Calculated properties

atomic H adsorbed on bare zinc-blende ZnS(110), surface concentration 0.82E14 cm-2 by ωB97M-V//r2SCAN+rVV10 (remark: the same calculation in r2SCAN+rVV10 missed its lab check; a bond of the surface opens) -> energy of adsorption, negative when adsorption is favorable -0.58 eV, adsorption energy relative to ½ H<sub>2</sub> 1.78 eV